rSCAN run on ZrPtSi in Pnma finished: calculated energy gap = 0.00 eV
DFT-PBEsol run on BaAg2GaSn (100) surface in P4/nmm, no. 129, film 4.7 angstroms in thickness finished: calculated energy gap = 0.00 eV